Calculated properties

PBEsol gives In5GaAs2Sb4 in C2 (+4.5% biaxial strain in the (001) plane) a strain energy of 29.01 meV/atom and an average in-plane normal stress (+ tensile, − compressive) of 3.042 GPa.